We ran GGA-PBEsol on lithium-site lead in LiBaBO3 (P2_1/c) (1 in every 4 substituted) and found that its net spin magnetic moment per cell is 1 Bohr magnetons and its maximum spin magnetic moment on a single atom is 0.135 Bohr magnetons.